First-principles data

| Compound | Space group | System | Functional | Remark | Result |
|---|---|---|---|---|---|
| Si2Cl6* → 2 SiCl3* on Si-terminated Mo3Si(110) with 3.0 CO/nm² preadsorbed | - | periodic surface cell of 1.35 square nanometres | harmonic transition-state theory on RPBE//rev-vdW-DF2 | any barrier to entering the layer is left out; DFT didn't follow the whole path; may be too fast, as any rise to the separated fragments isn't counted | log10 of the reactive sticking probability at 300 °C, assuming no blocking by the layer -21.8 |
| GaAlSb2 | P-4m2 | interstitial Mg, an ordered alloy | DD-RSH-CAM | a further charge may be stable; a lower state may be missing; this method missed its lab check | highest stable charge state 2 e |
| ordered In0.25Al0.75P | P-43m | Fe_i center, ordered phase of the alloy | HSE | a lower state may be missing; this method missed its lab check on levels | emission linewidth at 300 K for electron capture by the +2 charge state 0.22 eV |
| reaction Ir(hfac)(CO)2* → Ir(hfac)(CO)* + CO* on Ir(211) precovered with 2.2 B per nm² | - | 1.82 nm² cell, hfac: hexafluoroacetylacetonate | rev-vdW-DF2 | - | breaking Ir-C bond distance at the TS 2.55 angstrom; magnitude of the imaginary frequency at the transition state in the rigid-slab approximation 77 cm^-1; q_Bader(ads) at the TS -0.34 e; ZPE correction to Ea,fwd -0.01 eV |
| gaseous Cr(CO)4(PH3) | - | name: tetracarbonyl(phosphine)chromium | binary-encounter-Bethe (BEB) theory on Hartree-Fock orbitals with an ωB97M-V threshold | not checked against measurements; its ionization threshold is unsure | total ionization cross section at an incident electron energy of 8 eV 0.0661 Å²; total ionization cross section at an incident electron energy of 10 eV 0.519 Å²; total ionization cross section at an incident electron energy of 12 eV 1.09 Å²; total ionization cross section at an incident electron energy of 15 eV 2.06 Å²; total ionization cross section at an incident electron energy of 20 eV 4.93 Å²; total ionization cross section at an incident electron energy of 30 eV 10.7 Å² |
| tetragonal strontium titanate | - | Ir_Ti center, charge 0, spin 1/2, about C1 symmetry, nucleus: Ti with 6 O at 1.88 to 2.03 Å, 3.91 Å from the atom with the most spin, mean of 2 alike | PBEsol on HSE06 geometries | not checked against measurements; some of the distortion may be the host's own | CQ(⁴⁷Ti) -6.62 MHz |
| fluorinated monoclinic HfO2(-111), with 18.3 F per nm², after adding 6.1 HF per nm² | - | one impact of a neutral 50 eV Ar atom, normal incidence, impact parameters 1.12 Å to H (2.2 Å deep) and 0.58 Å to O (2.9 Å deep), slab at 0 K, depth measured from the topmost host atom, positive inward | r2SCAN molecular dynamics | the total energy wasn't well conserved; one trajectory, not a mean | kinetic energy of the substrate at t = 0.8 fs 0.00 eV; kinetic energy of the substrate at t = 5 fs 0.00 eV; kinetic energy of the substrate at t = 9.2 fs 0.00 eV; kinetic energy of the substrate at t = 13.4 fs 0.00 eV; kinetic energy of the substrate at t = 17.6 fs 0.01 eV; kinetic energy of the substrate at t = 21.8 fs 0.01 eV |
| ordered Mg0.125Zn0.875Se | F-43m | Co_Mg center, ordered phase of the alloy | DD-RSH-CAM | this method missed its lab check | sole stable charge state 0.00 e |
| metathesis reaction SiBr4 + SiCl4 → SiBr3Cl + SiBrCl3 in the gas phase | - | - | ωB97X-D3(BJ) | - | Δ‡S at 298 K and 1 bar (singlet PES, referenced to separated reactants) -161.4 J/(mol K); zero-point energy of the singlet transition state relative to the separated reactants 0.6 kJ mol⁻¹ |
| the gas-phase oxidative addition NbCp(CO)3 + CH3OH → NbH(CH3O)Cp(CO)3 | - | - | PBE0-D3(BJ)//ωB97X-D3(BJ) | the same calculation in ωB97M-V missed its lab check on activation energies | H(TS) − H(separated reactants) at 298 K on the singlet (S = 0) surface 31.9 kJ mol⁻¹ |
| MgAl2O4 spinel | Fd-3m | Er on Mg's site | DD-RSH-CAM | - | dNN(Er–O) at q = +1 2.06 angstrom; distance of the Er atom from the lattice site, charge +1 0.00 angstrom; dNN(Er–O) at q = -1 2.08 angstrom; distance of the Er atom from the lattice site, charge -1 0.13 angstrom |
| InAl7N8 | Cm | Pt on Al's site, an ordered alloy, on the 2a site with 4 N neighbours at a mean 1.91 Å | r2SCAN with HSE06 band edges | - | highest stable charge state 2 e; lowest stable charge state -3 e |
| substitutional N on an O site near the amorphous HfO2/amorphous InGaZn4O7 interface | - | 0.7 Å into the amorphous HfO2 from interface 2, at a site bonded to 3 Hf, Fermi level at the VBM of amorphous InGaZn4O7, against N2 molecules and O2 molecules | r²SCAN | one site in one model; includes a wider rearrangement of the stack; not converged with the cell's size; its depth differs with its charge; not checked against measurements | formation energy (q = +5) -1.42 eV; formation energy (q = +3) 1.39 eV |
| the gas-phase dissociative electron attachment e⁻ + ScH(tBu)2 → Sc(tBu)2⁻ + H | - | - | ωB97M-V//ωB97X-D3(BJ) | not checked against measurements | thermodynamic threshold energy at 0 K 2.55 eV |
| amorphous In-Ga-Zn oxide (In:Ga:Zn = 1:3:6) | - | O atom (bonded to 1 In and 3 Zn; 2.85 Å from the defect) at an O vacancy with one H 3.7 Å away (charge -1; as H on metal; the missing O was bonded to 1 Ga and 3 Zn; the metals nearest to the vacant site are Ga at 1.3 Å, Ga at 1.7 Å, Zn at 2.3 Å, Zn at 3.3 Å and Zn at 3.4 Å) | HSE06 on r2SCAN geometries | such values missed their lab check; a learned potential made the glass; metals trap two of the electrons, and in HSE06 such forms are almost never as stable as charge +1 | C_Q(¹⁷O) -2.44 MHz |
| bare (100) facet of MgO | - | ligand transfer O* + TiF4 → O-TiF3* + F*, which hands F to a top Mg atom (originally bonded to 5 O), in-plane supercell area: 1.41 nm2 | r2SCAN+rVV10 | the saddle may be that of another motion | r(F-Mg) at the TS, bond formed 1.97 angstrom; r(Ti-O) at the TS, bond formed 1.75 angstrom; titanium-fluorine distance in the transition-state geometry, for the bond that breaks 3.72 angstrom; ω_imag at the TS, lower bound on its absolute value 42 cm^-1 |